orthorhombic Mg3SrO4 [Cmmm] by HSE06 hybrid DFT => volumetric mass density 4.119 g/cm^3, mean nearest-neighbor separation 2.182 Å, cell parameter a 6.380 Å, b-axis lattice constant 8.983 Å, lattice constant c 3.159 Å, ⟨dNN⟩ (Mg site, 6-fold coordination) 2.206 Å
cubic Ta2WTi [F-43m] by r2SCAN meta-GGA => volumetric mass density 14.43 g/cm^3, mean nearest-neighbor separation 2.810 Å, cell parameter a 6.489 Å, ⟨dNN⟩ (Ti site, 8-fold coordination) 2.810 Å
tetragonal Nb2PtAu [I4/mmm] by r2SCAN meta-GGA => volumetric mass density 14.35 g/cm^3, mean nearest-neighbor separation 2.828 Å, cell parameter a 3.999 Å, lattice constant c 8.364 Å, ⟨dNN⟩ (Au site, 12-fold coordination) 2.871 Å
tetragonal ordered CdGe0.5Si0.5P2 [I-4] by r2SCAN meta-GGA => volumetric mass density 4.271 g/cm^3, mean nearest-neighbor separation 2.344 Å, cell parameter a 5.728 Å, lattice constant c 10.65 Å, ⟨dNN⟩ (P site, 4-fold coordination) 2.431 Å
trigonal Ba3As6N8O6 [P-3] by HSE06 hybrid DFT => volumetric mass density 5.162 g/cm^3, mean nearest-neighbor separation 1.861 Å, cell parameter a 7.778 Å, lattice constant c 6.567 Å, As–neighbour distance averaged over the 4 closest atoms 1.756 Å
TiV4W [F-43m], -2% biaxial strain in the (001) plane by r2SCAN meta-GGA => volumetric mass density 8.576 g/cm^3, mean nearest-neighbor separation 2.565 Å, min. Ti–1NN distance 2.859 Å, first-shell Ti bond distance (max.) 3.015 Å, lattice strain perpendicular to the (001) planes 2.431 %
cubic PdSi2 [Fm-3m] by r2SCAN meta-GGA => volumetric mass density 5.626 g/cm^3, mean nearest-neighbor separation 2.498 Å, cell parameter a 5.769 Å, ⟨dNN⟩ (Pd site, 8-fold coordination) 2.498 Å
rhombohedral Si3Te4 [R-3m] by r2SCAN+rVV10 => volumetric mass density 5.518 g/cm^3, mean nearest-neighbor separation 2.745 Å, cell parameter a 3.910 Å, lattice constant c 40.56 Å, ⟨dNN⟩ (Si site, 6-fold coordination) 2.818 Å